{"compound": "Ca2MnIr4Si3", "space_group": "P-4m2, tetragonal", "method": "DFT (r2SCAN)", "net spin moment [Bohr magnetons per atom]": 0.0}
{"compound": "Sc2IrGe", "space_group": "P21/m, monoclinic", "method": "DFT (r2SCAN)", "reflectance at 450 nm [%]": 46, "reflectance at 550 nm [%]": 51, "reflectance at 633 nm [%]": 50, "reflectance at 650 nm [%]": 51}
{"compound": "copper germanate", "space_group": "P21/c, monoclinic", "method": "r²SCAN shifted to the HSE06 gap", "direct-transition absorption onset at α = 1 × 10⁴ cm⁻¹ [eV]": 3.37, "theoretical absorption threshold measured from the band-gap energy [eV]": 0.00, "direct-transition absorption onset at α = 10 × 10⁴ cm⁻¹ [eV]": 3.39, "direct-transition absorption coefficient α(589 nm) [per μm]": 0.00, "limiting efficiency of a 0.5-micrometre-thick solar cell based on the direct absorption spectrum [%]": 1.6}
{"compound": "Sr3Pd4Bi2", "space_group": "C2/m, monoclinic", "method": "r²SCAN+rVV10", "Fermi-level DOS projected onto Sr 4d orbitals (per eV per Sr atom)": 0.14, "Fermi-level DOS projected onto Pd 4d orbitals (per eV per Pd atom)": 0.14, "Fermi-level DOS projected onto Bi 6s orbitals (per eV per Bi atom)": 0.013, "Fermi-level DOS projected onto Bi 6p orbitals (per eV per Bi atom)": 0.27}
{"compound": "Bi6ZnO7(PO4)2", "space_group": "C2, monoclinic", "method": "r²SCAN shifted to the HSE06 gap", "direct-transition absorption onset at α = 1 × 10⁴ cm⁻¹ [eV]": 4.35, "theoretical absorption threshold measured from the band-gap energy [eV]": 0.30, "direct-transition absorption onset at α = 10 × 10⁴ cm⁻¹ [eV]": 5.04, "direct-transition absorption coefficient α(589 nm) [per μm]": 0.00, "limiting efficiency of a 0.5-micrometre-thick solar cell based on the direct absorption spectrum [%]": 0.0}
{"compound": "Hf3Mn2Fe", "space_group": "P4/mmm, tetragonal", "method": "DFT (r2SCAN)", "Bader partial charge averaged over Hf sites [e]": 1.02, "Bader partial charge averaged over Mn sites [e]": -0.89, "Bader partial charge averaged over Fe sites [e]": -1.29}
{"compound": "C23H12OS2", "space_group": "C2", "method": "r²SCAN+rVV10 shifted to the HSE06 gap", "static refractive index n(0)": 2.29, "high-frequency dielectric constant": 5.25, "optical constant n at 589 nm": 2.61, "long-wavelength refractive-index anisotropy": 0.716, "refractive-index anisotropy at 589 nm": 1.696, "direct-transition absorption onset at α = 1 × 10⁴ cm⁻¹ [eV]": 1.33}
{"compound": "C16H14N2O3", "space_group": "P-1, triclinic", "method": "hybrid DFT (HSE06)", "theoretical band-gap energy [eV]": 3.6}
{"compound": "Ag2AuSnSe4", "space_group": "I-42m, tetragonal", "method": "r²SCAN+rVV10", "wavelength at the reflectance minimum [nm]": 530, "R at the reflectance dip [%]": 16}
{"compound": "In2Ga5Al", "space_group": "P-1, triclinic", "method": "DFT (r2SCAN)", "elastic stiffness constant C44 [GPa]": 17.7, "elastic stiffness constant C55 [GPa]": 21.2, "elastic stiffness constant C66 [GPa]": 30.8, "elastic stiffness constant C14 [GPa]": 7.5, "elastic stiffness constant C15 [GPa]": 7.3, "elastic stiffness constant C16 [GPa]": -7.3}
{"compound": "Y3WAl3Ge2", "space_group": "P-62m", "method": "DFT (r2SCAN)", "G-modulus [GPa]": 64.5, "Young modulus [GPa]": 157, "Poisson ratio (ν)": 0.22, "ρ [g/cm3]": 6.13, "bulk modulus [GPa]": 92.4, "universal anisotropy index (5G_V/GR + KV/KR − 6)": 0.37}
{"compound": "LaRuIn", "space_group": "Pnma, orthorhombic", "method": "DFT (r2SCAN)", "lightness (L*)": 80, "color coordinate a*": 0.00, "yellowness (b*)": -1, "C*": 1}
{"compound": "Ca4MgZn", "space_group": "P4/mmm", "method": "DFT (r2SCAN)", "hyperbolic spectral bandwidth Δ(ħω) [eV]": 0.00, "average interband ε₂ between 800 and 2500 nm": 23}
{"compound": "SrPdSi", "space_group": "P213", "method": "DFT (r2SCAN)", "G-modulus [GPa]": 25.0, "Young modulus [GPa]": 67.4, "Poisson ratio (ν)": 0.35, "ρ [g/cm3]": 5.31, "bulk modulus [GPa]": 74.6, "universal anisotropy index (5G_V/GR + KV/KR − 6)": 0.60}
{"compound": "Ba6O3NF2", "space_group": "C2/m", "method": "DFT (r2SCAN)", "average volume of barium atoms by Bader partitioning [Å3]": 26.3, "average volume of oxygen atoms by Bader partitioning [Å3]": 17.1, "average volume of nitrogen atoms by Bader partitioning [Å3]": 20.7, "average volume of fluorine atoms by Bader partitioning [Å3]": 15.5}
{"compound": "Ca2NiPt4Ge3", "space_group": "P-4m2, tetragonal", "method": "DFT (r2SCAN)", "number of electrons in occupied 4p states per Ge atom": 3.1, "occupied Ge 4p band center relative to the Fermi level [eV]": -4.10}